DFT results

Calculations on SSe9Zr5 (P3m1) with PET-OMat-S+D3(BJ) (machine-learned potential) yield a mean atomic volume of 24.1 Å³ per atom.
Calculations on GaTa2W3 (Cmmm) with r2SCAN meta-GGA yield a mass density of 16.65 g cm⁻³, a mean NN distance of 2.743 Å, a lattice parameter a of 4.425 Å, a cell length b of 13.30 Å, a c-axis lattice parameter of 3.333 Å and a mean distance d_avg of the 14 nearest atoms from the Ga site of 2.939 Å.
When BeSe (F-43m) at ambient pressure is measured, the band gap is 4.2 eV. With HSE06 hybrid DFT, we obtain for B8 BeSe (at 2 GPa) a calculated band gap E_g of 1.04 eV.
Calculations on InLa2MgNi (P4/mmm) (+3% shear, axes [110] and [001]) with DFT (PBEsol) yield a calculated band gap E_g of 0.00 eV.
Calculations on LiMg2Sc2 (I4/mmm) (under biaxial strain of +3% in the (100) plane) with SevenNet-0 (machine-learned potential) yield a mean atomic volume of 22.5 Å³ per atom.
Calculations on Co3MnPt2 (C2/m) with HISS yield a net magnetic moment μ of 1.87 μB/atom.
Calculations on SiTi3 (Cmcm) with HSE06 hybrid DFT yield an electronic density of states near the Fermi level (within about 0.2 eV) of 0.424 states/eV per atom.
With HISS, we obtain for MgS4Zn3 (P-43m) a m_e* of 0.22 m₀.